First-principles data

- transition state in the aqueous cleavage of the Ti-N bond of TiF3-NHTi(OH)3 (a cluster model of the oxidised surface of a nitride of Ti) by acid hydrolysis with H3O⁺, 3 further explicit waters, etchant at 1 mol/L, hydrolysis; at this point: Ti-N breaks and H transfer: B3LYP-D4/C-PCM Ti-N bond distance (bond to the leaving group) 2.757 Å, abs(ν_imag) 169 1/cm
- gas-phase ligand exchange Ti(N(CH3)2)4 + Al(CH3)2Cl → Ti(N(CH3)2)3Cl + Al(N(CH3)2)(CH3)2: ωB97X-D3(BJ) r(Ti–N) of the reacting bond in the first reactant 1.90 Å, Ti-N Mayer BO (reacting bond, reactant 1) 0.96, atomic charge of Ti in the first reactant from Hirshfeld population analysis 0.51 e, d(Al–Cl) of the reacting bond in the second reactant 2.11 Å, Mayer bond index for the Al-Cl bond that reacts in the second reactant 1.14, Hirshfeld charge at the Al center of the second reactant 0.58 e
- gas-phase protolysis Ti(N(CH3)2)2Cl2 + HCl → Ti(N(CH3)2)Cl3 + HN(CH3)2: ωB97X-D3(BJ) r(Ti–N) of the reacting bond in the first reactant 1.84 Å, Ti-N Mayer BO (reacting bond, reactant 1) 1.15, atomic charge of Ti in the first reactant from Hirshfeld population analysis 0.45 e, d(H–Cl) of the reacting bond in the second reactant 1.28 Å, Mayer bond index for the H-Cl bond that reacts in the second reactant 0.99